tetragonal thallium indium diselenide, Zn atom occupying an In lattice site, 1 out of 8; LDA; substitutional energy: 0.46 eV
TaSSe [P3m1], P substituting for Se (site 4 of 4), 1 in 12; PBE+D3(BJ); substitutional energy: 1.36 eV
In5AlP4As2 [P3m1], Si substituting for As (next to 4 In), 1 in 8; PBEsol (remark: doubtful); substitutional energy: 1.34 eV
AgAl5 [P2/m], B atom occupying an Al lattice site (next to 1 Ag and 11 Al), 1 out of 30; LDA; substitutional energy: 1.84 eV
RbCsPtI6 [F-43m], Ba substituting for Rb, 1 in 4; PET-MAD-S 1.6 (machine-learned potential); substitutional energy: -2.41 eV
ThNi2Ge2 [I4/mmm], Ga substituting for Ge, under +0.75% of biaxial strain in the (001) plane (on the ordered crystal's own axes), 1 in 10; PBEsol; substitutional energy: 0.43 eV
ordered Mg0.75Zn0.25O [Cmmm], Au atom occupying a Zn lattice site, 1 out of 4; MACE-MPA-0 (machine-learned potential); substitutional energy: 4.69 eV
Mg3S2Se [C2/m], Br substituting for S, under +2% of biaxial strain in the (11-20) plane ({110} on the underlying cubic axes), 1 in 8; LDA; substitutional energy: 1.50 eV
Hf4C3N [Pm-3m], Ti atom occupying a Hf lattice site (next to 6 C), 1 out of 16; PBEsol (remark: doubtful: it includes the strain energy of another functional's geometry); substitutional energy: 0.44 eV
In3P2As [P3m1], Cd atom occupying an In lattice site (next to 3 As and 1 P), 1 out of 12; PET-OMat-S (machine-learned potential); substitutional energy: 0.70 eV
MoPI [P63mc], Se atom occupying an I lattice site, 1 out of 8; PET-OMat-S (machine-learned potential) (remark: doubtful: it includes the strain energy of another functional's geometry); substitutional energy: -1.31 eV
Sr2ZrTiO6 [I4/m], Bi atom occupying a Zr lattice site, 1 out of 4; PBEsol; substitutional energy: 8.48 eV
Zr4Al2CN [P-3m1], O atom occupying a C lattice site, 1 out of 4; MACE-MPA-0 (machine-learned potential); substitutional energy: -3.17 eV
iron [I4/mmm], substitutional Cu impurity, 1 out of 32; PBE; substitutional energy: 0.71 eV
MgCdTe2 [P-4m2], Sb substituting for Te, 1 in 16; PBEsol; substitutional energy: 2.00 eV
ZrSn3Se8 [P-3m1], S atom occupying a Se lattice site (next to 3 Sn), 1 out of 24; PET-OMAD-S+D3(BJ) (machine-learned potential); substitutional energy: -0.30 eV